Simulation summary

near-interface Al_In plus H in an a-HfO₂/a-In₃GaZn₂O₈ stack, 6.9 Å from interface 1 on the amorphous In₃GaZn₂O₈ side / hybrid DFT (HSE06) (remark: one site in one model; includes a wider rearrangement of the stack; not checked against measurements) / energy gain on capture of a free H atom (positive if bound), Fermi level at the a-In₃GaZn₂O₈ valence band maximum 5.59 eV / energy required to remove the H atom to a free atom, with the Fermi level at midgap of amorphous In₃GaZn₂O₈ 4.45 eV / energy released on binding a free H atom, with the Fermi level at the conduction-band minimum of amorphous In₃GaZn₂O₈ 3.32 eV
O vacancy with added H near the amorphous SiO₂/amorphous InGaZnO₄ interface (model 2), 3.4 Å from interface 2 on the amorphous InGaZnO₄ side / hybrid DFT (HSE06) (remark: one site in one model; includes a wider rearrangement of the stack; a lower structure may be missing; the passivant doesn't stay bonded at the defect; its depth differs with its charge; not checked against measurements) / energy gain on capture of a free H atom (positive if bound), Fermi level at the a-InGaZnO₄ valence band maximum 5.55 eV / energy required to remove the H atom to a free atom, with the Fermi level at midgap of amorphous InGaZnO₄ 4.24 eV
Si on Zn's site with added H near the interface of amorphous Al2O3 on amorphous InGaZn4O7, 2.6 Å into the amorphous InGaZn4O7 from interface 1 / HISS (remark: one site in one model; not checked against measurements) / energy required to remove the H atom to a free neutral atom at fixed defect charge +2 1.91 eV / energy released on binding a free H atom, with the Fermi level at the conduction-band minimum of amorphous InGaZn₄O₇ 2.89 eV
near-interface Cu_Ga plus H in an a-Al₂O₃/a-InGaZnO₄ stack, 1.9 Å from interface 1 on the amorphous InGaZnO₄ side / HISS (remark: one site in one model; includes a wider rearrangement of the stack; its depth differs with its charge; not checked against measurements) / energy required to remove the H atom to a free neutral atom at fixed defect charge +2 4.24 eV / energy required to remove the H atom to a free neutral atom at fixed defect charge +1 4.11 eV / energy gain on capture of a free H atom (positive if bound), Fermi level at the a-InGaZnO₄ valence band maximum 5.57 eV / energy required to remove the H atom to a free atom, with the Fermi level at midgap of amorphous InGaZnO₄ 4.68 eV
N on O's site with added H near the interface of amorphous Al2O3 on bixbyite In2O3(001), 2.5 Å into the bixbyite In2O3 from interface 1 / DFT (r2SCAN) (remark: one site in one model; the passivant doesn't stay bonded at the defect; not checked against measurements) / energy required to remove the H atom to a free neutral atom at fixed defect charge +3 2.94 eV / energy required to remove the H atom to a free neutral atom at fixed defect charge +2 3.05 eV / Eb(H) (isolated-atom reference, EF = EV of bixbyite In₂O₃, positive if bound) 3.51 eV
an O vacancy with added H near the interface of SiO2 on Si(001) (model 2), 0.8 Å into the Si from interface 1 / hybrid DFT (HSE06) (remark: one site in one model; the passivant doesn't stay bonded at the defect; includes a wider rearrangement of the stack; not checked against measurements) / energy required to remove the H atom to a free neutral atom at fixed defect charge 0 1.71 eV / hydrogen binding energy referenced to the free atom for a Fermi level in the middle of the silicon band gap (positive when bound) 1.71 eV / H binding energy with respect to the isolated atom, Fermi energy at the conduction-band edge of Si (positive if binding is favourable) 1.96 eV
defect complex of an oxygen vacancy and an added hydrogen atom near the a-HfO₂/a-SiO₂ heterointerface, 1.2 Å from interface 1 on the amorphous HfO₂ side / DFT (r2SCAN) (remark: one site in one model; a nearby site is lower; a lower state of another sort isn't counted; a lower structure may be missing; the passivant doesn't stay bonded at the defect; not checked against measurements) / energy required to remove the H atom to a free neutral atom at fixed defect charge +2 1.34 eV
a C dangling bond (backed by three Si) with added H near the interface of SiO2 on the polar faces of 4H-SiC, 1.0 Å into the 4H-SiC from interface 2, the C face, (000-1), of 4H-SiC against SiO2 / hybrid DFT (HSE06) (remark: one site in one model; a lower structure may be missing; this method missed its lab check) / energy required to remove the H atom to a free neutral atom at fixed defect charge 0 4.45 eV / energy gained on binding a free H atom with the Fermi level at the top of the 4H-SiC valence band 4.45 eV / BE w.r.t. free H atom (positive = bound, midgap EF in 4H-SiC) 4.45 eV / binding energy relative to an isolated H atom with the Fermi level at the conduction band minimum of 4H-SiC (positive = bound) 3.08 eV
Ti on In's site with added H near the interface of amorphous HfO2 on amorphous In2O3, 3.0 Å into the amorphous In2O3 from interface 1 / DFT (r2SCAN) (remark: one site in one model; not checked against measurements) / energy required to remove the H atom to a free neutral atom at fixed defect charge +2 4.71 eV / energy gain on capture of a free H atom (positive if bound), Fermi level at the a-In₂O₃ valence band maximum 4.72 eV / energy required to remove the H atom to a free atom, with the Fermi level at midgap of amorphous In₂O₃ 4.38 eV / energy released on binding a free H atom, with the Fermi level at the conduction-band minimum of amorphous In₂O₃ 3.82 eV
O on As's site with added H near the interface of Al2O3 on As-terminated In0.5Ga0.5As(001), 4.4 Å into the In0.5Ga0.5As from interface 1, the upper As-terminated (001) face of In0.5Ga0.5As against Al2O3 / hybrid DFT (HSE06) (remark: one site in one model; its depth differs with its charge; not checked against measurements) / binding energy (BE) relative to gas-phase atomic H (EF − E_VBM = 0 in In₀.₅Ga₀.₅As, positive means bound) 2.74 eV / H removal energy referenced to the free atom at EF = (Ec + Ev)/2 of In₀.₅Ga₀.₅As (positive if bound) 2.48 eV
defect complex of an oxygen vacancy and an added hydrogen atom near the a-Al₂O₃/a-In₃GaZn₂O₈ heterointerface, 0.6 Å from interface 2 on the amorphous In₃GaZn₂O₈ side / HISS (remark: one site in one model; a lower structure may be missing; not checked against measurements) / energy released on binding a free H atom, with the Fermi level at the conduction-band minimum of amorphous In₃GaZn₂O₈ 3.11 eV
defect complex of an oxygen vacancy and an added hydrogen atom near the a-Al₂O₃/a-InGa₃Zn₂O₈ heterointerface, 1.2 Å from interface 1 on the amorphous Al₂O₃ side / HISS (remark: one site in one model; includes a wider rearrangement of the stack; not checked against measurements) / energy required to remove the H atom to a free neutral atom at fixed defect charge +1 3.50 eV
Si dangling bond (backed by two O and one Ge) with added H near the interface of SiO2 on Ge(001), 1.1 Å from interface 2 on the amorphous SiO₂ side / hybrid DFT (HSE06) (remark: one site in one model; a lower structure may be missing; this method missed its lab check) / binding energy relative to an isolated H atom with the Fermi level at the Ge valence band maximum (positive = bound) 2.55 eV / hydrogen binding energy referenced to the free atom for a Fermi level in the middle of the germanium band gap (positive when bound) 2.88 eV / H binding energy with respect to the isolated atom, Fermi energy at the conduction-band edge of Ge (positive if binding is favourable) 3.21 eV
a Ge dangling bond (backed by three Ge) with added H near the interface of nitrided GeO2 on Ge(001), 0.9 Å into the Ge from interface 1 / DFT (r2SCAN) (remark: one site in one model; a lower structure may be missing; not checked against measurements) / energy required to remove the H atom to a free neutral atom at fixed defect charge 0 3.04 eV / binding energy relative to an isolated H atom with the Fermi level at the Ge valence band maximum (positive = bound) 2.86 eV / hydrogen binding energy referenced to the free atom for a Fermi level in the middle of the germanium band gap (positive when bound) 2.73 eV / H binding energy with respect to the isolated atom, Fermi energy at the conduction-band edge of Ge (positive if binding is favourable) 2.60 eV
defect complex of an oxygen vacancy and an added hydrogen atom near the a-HfO₂/a-InGaZn₄O₇ heterointerface, 2.7 Å from interface 1 on the amorphous InGaZn₄O₇ side / hybrid DFT (HSE06) (remark: one site in one model; includes a wider rearrangement of the stack; a lower structure may be missing; the passivant doesn't stay bonded at the defect; not checked against measurements) / energy gain on capture of a free H atom (positive if bound), Fermi level at the a-InGaZn₄O₇ valence band maximum 5.16 eV / energy required to remove the H atom to a free atom, with the Fermi level at midgap of amorphous InGaZn₄O₇ 3.92 eV / energy released on binding a free H atom, with the Fermi level at the conduction-band minimum of amorphous InGaZn₄O₇ 2.69 eV